Computed values

| Crystal | Case | Method | Remark | XPS chemical shift ΔE_b of the O 1s level relative to its mean in the defect-free film [eV] |
|---|---|---|---|---|
| amorphous InGaZnO4 | O atom (neighbours Ga at 1.86 Å (which has 4 O), Zn at 2.03 Å (5 O), Zn at 2.05 Å (4 O), In at 2.21 Å (5 O); 2.35 Å from the defect) at interstitial H (charge -1; as H on metal; nearest metals Zn at 1.7 Å, In at 1.8 Å, Zn at 2.8 Å, In at 2.8 Å and Ga at 2.9 Å) | r2SCAN ΔSCF | not checked against measurements; a learned potential made the glass; usually not the lowest form at this charge; without the cell's charged background, about 0.2 eV higher per unit of positive charge | 0.21 |